Calculated properties

tantalum nitride (P-6m2), phosphorus trapped by the nitrogen vacancy; r2SCAN (remark: not checked against measurements; the small cell strains the interstitial, raising its energy); base-10 logarithm of the number of vacancies per host atom needed to bind half of the phosphorus atoms at 100 °C: -122.4; base-10 logarithm of the number of vacancies per host atom needed to bind half of the phosphorus atoms at 400 °C: -67.6; base-10 logarithm of the number of vacancies per host atom needed to bind half of the phosphorus atoms at 800 °C: -42.2